Calculated properties

(010)-oriented Ge4La3Ni4 surface (Immm), Ge4La3Ni4-terminated, with Ge4La3Ni4 beneath | r2SCAN meta-GGA | azimuthally averaged tensile surface stress 1.3 N/m
Hg2Ge2AsP3 (C2), La on Hg's site, in the growth that favours it most | r2SCAN with HSE06 band edges | charge-state +1 formation energy (E_F at the VB maximum) 1.71 eV | charge-state 0 formation energy (E_F at the VB maximum) 2.19 eV
8H-zinc sulfide (P63mc), Zn vacancy defect, Wyck. 2b, frac. coords. 1/3 2/3 0.12 | r2SCAN with HSE06 band edges (remark: further charges may be stable) | unpaired electron count at charge +2 0.00 | unpaired electron count at charge -1 1 | unpaired electron count at charge -2 0.00
(114)-oriented O8PbZr3 surface (I-42m), terminated by a half-occupied layer of O, with 2 O (out of 3 O) and PbZr beneath and, on the other side, terminated by O (out of 3 O), with O, a half-occupied layer of O and 2 Zr beneath | r2SCAN meta-GGA | γ_avg 1.10 J/m^2 | height of occupied surface states above the valence-band maximum (VBM) 0.70 eV | unoccupied surface-state depth (E_c − E_ss) 0.38 eV | average isotropic surface stress (positive = tensile) 3.5 N/m
In6Se7 (P21/m), Cl on Se's site, site 2e at 0.83 0.25 0.97, in the growth that favours it most | r2SCAN+rVV10 with HSE06 band edges (remark: further charges may be stable) | formation energy with the Fermi level at midgap 0.19 eV
Ba6Bi3O2 (I4/mmm) | r2SCAN+rVV10 | formation energy from the elements -1.77 eV atom⁻¹
(011)-oriented O4Rh2Sr surface (Pmmn), terminated by a half-occupied layer of O, with Sr, 2 O and 4 Rh beneath, from the bulk band edges | r2SCAN meta-GGA | E_vac − E_VBM 4.11 eV
(111)-oriented AuLiMgSn surface (F-43m), terminated by a half-occupied layer of Li, with Sn beneath | r2SCAN meta-GGA | WF 3.70 eV
AgCuAl2Te4 (I-4), Mg on Al's site, site 2d at 0 0.5 0.75, in the growth that favours it most | r2SCAN+rVV10 with HSE06 band edges | charge-state 0 formation energy (E_F at the VB maximum) 0.81 eV | charge-state -1 formation energy (E_F at the VB maximum) 0.89 eV
CuSTeY (P21/c), Te vacancy defect | HSE06 hybrid DFT (remark: further charges may be stable) | charge-state transition level (0/+2) referenced to the VBM 0.66 eV | charge-state transition level (0/+2) under the CBM 0.47 eV
(100)-oriented Ag2GeHgSe2Te2 surface (C2), Ag-terminated, with Te beneath, from the bulk band edges | HSE06 hybrid DFT | E_vac − E_VBM 5.13 eV
(31-2)-oriented Co8Pt3 surface (C2/m), Co8Pt3-terminated, with Co8Pt3 beneath | r2SCAN meta-GGA | perpendicular relaxation of the outermost cobalt atoms away from the slab's central plane -0.09 Å | perpendicular relaxation of the outermost platinum atoms away from the slab's central plane 0.06 Å